First-principles data

[r²SCAN (our DFT code, free layers: 2, k points: 12, layers: 4)] oxygen on Ru(0001) at +1% strain: O adsorption energy from 1/2 to 1 ML = -1.90 eV
[BEEF-vdW (Quantum ESPRESSO, free layers: 2, k points: 12, layers: 4)] oxygen on +4%-strained Re_ML/Pd(111): O adsorption energy at 1/4 ML = -4.01 eV, O adsorption energy from 1/4 to 1/2 ML = -3.68 eV
[HSE06 (VASP, unrelaxed, k points: 2)] Se_Si in the film at the a-Ti0.50Si0.50/Si interface (sample 8, site 13, neighbors: 6 Ti, 1 Si): segregation energy from the bulk = -2.56 eV, shift of the electron barrier = -0.052 eV
[r²SCAN (VASP, four layers)] O-covered Al(111) under a strain of -2%: O adsorption energy at 1/4 ML = -4.53 eV, change in work function at 1/4 ML = -0.15 eV
[r²SCAN] Sn-on-Si defect in atomic layer 3 (site 1, next to 4 Si atoms) of the Si/amorphous Ti0.50Si0.50 junction, sample 7: volume added by the dopant = 8.15 Å³, energy left once the dopant is taken out = -3e-05 eV, volume change left once the dopant is taken out, in size = 0.12 Å³
[HSE06+SOC] Sb-on-Si defect in atomic layer 5 (site 1, next to 4 Si atoms) of the Si/amorphous Ti0.50Si0.50 junction, sample 14: segregation energy from the bulk = -0.19 eV, shift of the electron barrier = -0.810 eV
[PET-MAD (a learned potential)] Σ17(334) boundary in molybdenum whose interstice 1 is occupied by carbon: segregation energy per defect = -1.53 eV, excess volume = 0.277 Å
[the mean of r²SCAN and BEEF-vdW] O adsorbed on an Al/Ag/Al(111) sandwich structure strained by -4.5% (remark: a layer is far from its own lattice): O adsorption energy at 1/4 ML = -4.28 eV, upright O vibration at 1/4 ML = 432 cm⁻¹, energy of swapping the top two layers under oxygen = 2.1 eV/atom